monoclinic Al7BN8 (Cm, #8), substitutional Pd on the B site, an ordered alloy by r2SCAN => shortest Pd–N separation, defect charge +2 2.02 Å, off-center displacement of Pd (charge state +2) 0.25 Å, shortest Pd–N separation, defect charge +1 2.05 Å, off-center displacement of Pd (charge state +1) 0.23 Å, shortest Pd–N separation, defect charge -2 2.18 Å, off-center displacement of Pd (charge state -2) 0.24 Å